Simulation summary

| compound | symmetry | case | method | remark | result |
|---|---|---|---|---|---|
| AgKC2 | P4/mmm, tetragonal | - | HSE06 | - | calculated Eg 3.3 eV |
| TaMoAs2 | P-3m1 | (10-10) surface, 8.6 Å film | HSE06 | doubtful: it includes the strain energy of another functional's geometry | surface energy per unit area 1.6 J m⁻² |
| (110)-oriented GaAu2Y3 surface | P4/mmm, tetragonal | slab thickness = 7.5 Å | PET-OMat-S (machine-learned potential) | - | surface energy per unit area 0.9 J m⁻² |
| (100)-oriented Ga2CuLaMg surface | I-4m2, tetragonal | slab thickness = 6.4 Å | PBEsol | - | workfunction 3.5 eV |
| Cu3Ba4O6Se | Im-3m, cubic | neutral selenium-on-copper antisite defect, calculated in a cell of 28 atoms | r²SCAN | - | density of states within about 0.4 eV of the Fermi energy 0.179 states/eV per atom |
| RhSi2 | C2/m, monoclinic | gold substitutional on rhodium (site 2 of 2), 1 of 12 replaced | PET-OMat-S (machine-learned potential) | - | ΔE_sub 1.9 eV |
| Ti2CO | - | (110) film, about 8 Å thick, with Mn for the outermost Ti | HSE06 | doubtful: the result may owe much to the strain of another method's geometry | maximum atom-resolved spin moment 3.274 μB |
| PH4Br | P4/nmm, tetragonal | atomically thin sheet, number of layers: 2 | TASK | - | conduction band minimum below the vacuum level 2.4 eV |
| InPtCoHf | R3m, rhombohedral | germanium substitutional on indium, 1 of 8 replaced | PBEsol | - | density of states within about 0.4 eV of the Fermi energy 0.527 states/eV per atom; electron spin polarization in an energy window around EF -0.36 %; net magnetic moment of the simulation cell (spin only) 0.162 μB; maximum atom-resolved spin moment 1.212 μB |
| Al3Zr12Mg | P4/mmm, tetragonal | indium substitutional on aluminum (site 2 of 2), 1 of 6 replaced | vdW-DF2 | - | density of states within about 0.4 eV of the Fermi energy 0.949 states/eV per atom |
| Zn3MgS2Te2 | Pm, monoclinic | neutral vacancy on the zinc sublattice (site 2 of 3), 32-atom supercell, elemental reference states | HSE06 | doubtful: it includes the strain energy of another functional's geometry | E_f 3.4 eV |
| (100)-oriented Cr2ScYO8 surface | I-4m2, tetragonal | slab thickness = 6.9 Å | HSE06 | - | maximum atom-resolved spin moment 0.849 μB |
| Mg2Pb3S3Se2 | C2/m | Br substituting for S (next to 3 Mg and 3 Pb), 1 in 9 | HSE06 | doubtful: it includes the strain energy of another functional's geometry | ΔE_sub 0.8 eV |
| Ga6Nb4TiHf | C2/m, monoclinic | - | r²SCAN | - | mean bond length at the Ti site for 12-fold coordination 2.851 Å; mean bond length at the Hf site for 12-fold coordination 2.871 Å |
| In3Zr5 | - | (110) slab, ~8 Å thick ({101} of the parent tetragonal lattice), outermost In replaced by Al | r²SCAN | - | density of states within about 0.2 eV of the Fermi energy 1.246 states/eV per atom |
| Al2B4AsP3Sb2 | Cm | - | PBEsol | - | empirically estimated Vickers hardness 11.06 GPa; longitudinal wave speed cL in a polycrystal 6.977 km/s; speed of sound (shear waves, polycrystal) 4.199 km/s; θD from elastic constants 538.3 K |
| H4Mn2P2SO9 | P1, triclinic | middle dopant pair | PBEsol | not the ground state | calculated largest spacing between adjacent energy levels near the Fermi level 0.577 eV; calculated highest occupied to lowest unoccupied eigenvalue gap 0.235 eV |
| Cu2PSe4 | I-42m, tetragonal | iodine substitutional on selenium, 1 of 20 replaced | r²SCAN | - | ΔE_sub 0.1 eV |
| (110)-oriented PdSrTe surface | I41md, tetragonal | slab thickness = 14.1 Å | r²SCAN | - | surface energy per unit area 0.6 J m⁻² |
| B2 AlPd | Pm-3m, cubic | magnesium substitutional on palladium, 1 of 16 replaced | HSE06 | - | density of states within about 0.4 eV of the Fermi energy 0.269 states/eV per atom |
| (100)-oriented Pb2MgS3 surface | Immm, orthorhombic | slab thickness = 7.9 Å | MS1 | - | conduction band minimum below the vacuum level 2.8 eV |
| Mo3NbSe7Te | P1, triclinic | - | rVV10 | - | density of states within about 0.4 eV of the Fermi energy 0.414 states/eV per atom |
| Rh2O3(II)-type Al2O3 | - | cobalt substitutional on aluminum, 1 of 16 replaced | PBEsol | - | ΔE_sub 5.2 eV |
| Li2B2S5 | Cmcm, orthorhombic | carbon substitutional on boron, 1 of 8 replaced | PBEsol | - | net magnetic moment of the simulation cell (spin only) 1 μB; maximum atom-resolved spin moment 0.306 μB |
| PdHf2Si2 | P4/mbm, tetragonal | - | r²SCAN | - | a 6.400 Å; c lattice constant 3.997 Å |
| Ti4C2GeSn | P-6m2, hexagonal | magnesium substitutional on tin, 1 of 4 replaced | BEEF-vdW | - | density of states within about 0.4 eV of the Fermi energy 0.440 states/eV per atom |
| Sr4GeTeI2 | P2/m, monoclinic | neutral iodine-on-tellurium antisite defect, calculated in a cell of 32 atoms | r²SCAN | - | mean outward relaxation of the nearest neighbours around the defect 0.104 Å; maximum host-atom displacement 0.119 Å |
| CeNi9Si2 | I41/amd | - | r2SCAN+rVV10 | - | density of states within about 0.4 eV of the Fermi energy 1.081 states/eV per atom |
| SnNiCuAg | Ama2, orthorhombic | - | PBEsol | - | θD from elastic constants 247.0 K |
| Al5NiTi | P4/mmm, tetragonal | platinum substitutional on nickel, 1 of 4 replaced | r²SCAN | - | a 4.079 Å; c lattice constant 6.523 Å; mean dopant-site bond length (CN = 8) 2.509 Å; volumetric strain based on volume per atom 1.937 % |
| Ru3Co2Cu | Amm2 | (010) surface, 5.2 Å film | r²SCAN | doubtful | magnetic moment per atom 0.9 μB/atom |
| Ag2Cu7 | C2/m | (100) surface, 20.8 Å film | HSE06 | - | calculated Eg 0.0 eV |